Calculated properties

PBEsol ΔSCF on r2SCAN+rVV10 geometries run on fluorinated monoclinic HfO₂(1̄11) with a surface F density of 18.3 × 10¹⁴ cm⁻², Zn atom (bonded to 2 C) of intact adsorbed ZnEt2, coverage 0.76 per nm² (remark: its lab check passed, but had no case like this; the surface is metastable, as it has a lower form; its calibration, in a metal, may not carry over; a bond of the surface opens) finished: binding energy Eb of the zinc 2p3/2 level with respect to the vacuum level of the surface without adsorbates (calibrated to one measured line) = 1028.01 eV
HSE06 ΔSCF on r2SCAN+rVV10 geometries run on hydroxylated wurtzite ZnO(0001), with 5.6 bridging OH per nm², surface Zn atom (bonded to 4 O; 1.4 Å below the adsorbate-free surface's top heavy atom) beside intact adsorbed SiMe3(NMe2), coverage 0.92 per nm² (remark: its lab check passed, but had no case like this; the slab has an unscreened polarization field; the slab's own field lowers the top's lines by roughly 0.2 eV against the substrate's; its calibration, in a metal, may not carry over; a bond of the surface opens) finished: binding energy Eb of the zinc 2p3/2 level with respect to the vacuum level of the surface without adsorbates (calibrated to one measured line) = 1024.74 eV
PBEsol ΔSCF on r2SCAN+rVV10 geometries run on Si₀.₅Ge₀.₅(100)-(2×1):H with one H per dimer atom, Zn atom (in C2H5Zn; bonded to C, and to Si of the surface) of the adsorbed product of the step Si-H* + ZnEt2 → Si-ZnEt* + C2H6, coverage 0.82 per nm² (remark: its lab check passed, but had no case like this; one random arrangement of the alloy; its calibration, in a metal, may not carry over; the product may have lower forms) finished: binding energy Eb of the zinc 2p3/2 level with respect to the vacuum level of the surface without adsorbates (calibrated to one measured line) = 1026.97 eV
HSE06 ΔSCF on r2SCAN+rVV10 geometries run on amorphous InGaZnO4 with 6.9 OH per nm², surface Zn atom (bonded to 4 O; 2.5 Å below the adsorbate-free surface's top heavy atom) beside the adsorbed product of the step O-In(acac)2* + H2O → O-In(OH)(acac)* + Hacac (earlier: In(acac)3 binds at O-H and loses acac as Hacac), coverage 0.86 per nm² (remark: its lab check passed, but had no case like this; one small patch, and a learned potential made the glass; the surface is metastable, as it has a lower form; its calibration, in a metal, may not carry over; the product may have lower forms) finished: binding energy Eb of the zinc 2p3/2 level with respect to the vacuum level of the surface without adsorbates (calibrated to one measured line) = 1026.00 eV